| compound | system | theory | remark | d_min(Si–Ni) [Å] | length of the longest silicon–nickel bond [Å] | bond length d(Si-Si) [Å] | bond length from surface Si to adsorbate Si [Å] |
|---|---|---|---|---|---|---|---|
| clean NiSi(010) surface (indexed in Pnma with b as the shortest axis) | surface Si atom (bonded to 4 Ni and Si, and to Si of the adsorbate; 0.1 Å above the adsorbate-free surface's top heavy atom) beside intact adsorbed SiI4, at a coverage of 0.89/nm² | r2SCAN+rVV10 | the thin slab distorts; the surface is metastable, as it has a lower form; partly dissociated, with a bond stretched by over 18%; at best metastable, as a reacted form is lower | 2.25 | 2.51 | 2.49 | 2.43 |